DFT results

1. Cu$_{6}$W$_{4}$S$_{11}$ [P3m1]: HSEsol net magnetization 0.00 Bohr magnetons per atom
2. Ge$_{2}$O$_{3}$Cl$_{2}$ [R-3]: r²SCAN+D4 net magnetization 0.00 Bohr magnetons per atom
3. Cs$_{2}$SnSb$_{2}$S$_{6}$ [P-3]: r²SCAN+rVV10 net magnetization 0.00 Bohr magnetons per atom
4. RbLiSe [P4/nmm]: HSEsol net magnetization 0.00 Bohr magnetons per atom
5. CsMgScSe$_{2}$S [Cmcm]: r²SCAN+rVV10 net magnetization 0.00 Bohr magnetons per atom
6. TlVO$_{2}$F$_{2}$ [P2$_{1}$/m]: r²SCAN+rVV10 net magnetization 0.00 Bohr magnetons per atom
7. dimercury(I) monofluorophosphate (Hg$_{2}$PO$_{3}$F) [Ibam]: r²SCAN+rVV10 net magnetization 0.00 Bohr magnetons per atom
8. Ag3F2 [R-3]: hybrid DFT (HSE06) net magnetization 0.00 Bohr magnetons per atom
9. arsenic (As) [P2/m]: DFT (PBEsol) net magnetization 0.00 Bohr magnetons per atom
10. Cs$_{3}$NaLiF$_{5}$ [Cm]: r²SCAN0 net magnetization 0.00 Bohr magnetons per atom
11. LiCaRu$_{2}$P$_{2}$ [P4mm]: DFT (r2SCAN) net magnetization 0.00 Bohr magnetons per atom
12. SrPd$_{2}$Bi$_{2}$ [I4/mmm]: DFT (r2SCAN) net magnetization 0.00 Bohr magnetons per atom
13. TlBiP$_{2}$S$_{6}$ [P2$_{1}$]: DFT (PBE) net magnetization 0.00 Bohr magnetons per atom
14. NaFeAs$_{2}$O$_{7}$ [C2]: r²SCAN+U net magnetization 0.00 Bohr magnetons per atom
15. orthorhombic bismuth metasilicate [Cmc2$_{1}$]: DFT (r2SCAN) net magnetization 0.00 Bohr magnetons per atom
16. lithium tetrahydridoberyllate (Li$_{2}$BeH$_{4}$) [I-42d]: DFT (PBE) net magnetization 0.00 Bohr magnetons per atom